Calculated properties

Formula & Symmetry & Case & Theory & Remark & True stress in shear at 14% strain [GPa] & True stress in shear at 17.5% strain [GPa] & True stress in shear at 21% strain [GPa] & True stress in shear at 24.5% strain [GPa] & True stress in shear at 28% strain [GPa] & True stress in shear at 31.5% strain [GPa] \\
\hline
RuSi & Pm-3m & under a constant hydrostatic pressure of 8 GPa, in shear on (110) along [001], other stresses relaxed, stress and strain counted from the hydrostatic state & DFT (r2SCAN) & past the first instability in r2SCAN & 14.9 & 17.6 & 19.1 & 19.8 & 20.1 & 20.0 \\